Computed values

La2Pd2Au3 in C2/m, neutral Pd vacancy, 28-atom cell by DFT-HSE06 => density of states within about 0.4 eV of the Fermi energy 0.409 states/eV per atom
δ′-niobium mononitride in No. 194, rhenium atom occupying a niobium lattice site (Re_Nb), 1 in 18 by r2SCAN+SOC => density of states within about 0.4 eV of the Fermi energy 0.159 states/eV per atom
La3YPt8 in Cm, Hf substituting for La (next to 4 La and 12 Pt), 1 in 9 by DFT-r2SCAN (remark: doubtful: the average over energy may be far from the value at the Fermi level itself, and can even change the other way) => density of states within about 0.4 eV of the Fermi energy 0.485 states/eV per atom
Bi2NiTi6 in No. 157, neutral vacancy on the titanium sublattice (V_Ti) (13-fold site), 27-atom cell by DFT-r2SCAN => density of states within about 0.4 eV of the Fermi energy 1.018 states/eV per atom
Se4TaW in No. 187, molybdenum atom occupying a tungsten lattice site (Mo_W), 1 in 4 by DFT (LDA) => density of states within about 0.4 eV of the Fermi energy 0.379 states/eV per atom
BiPTi2 in No. 194, carbon atom occupying a phosphorus lattice site (C_P), 1 in 8 by DFT-PBEsol => density of states within about 0.4 eV of the Fermi energy 0.596 states/eV per atom
AsNb4P7Ta4 in No. 8 by DFT-HSE06 => density of states within about 0.4 eV of the Fermi energy 0.126 states/eV per atom
MoNbTe8W2 in No. 25 by DFT (LDA) (remark: doubtful: the average over energy may be far from the value at the Fermi level itself, and can even change the other way) => density of states within about 0.4 eV of the Fermi energy 0.382 states/eV per atom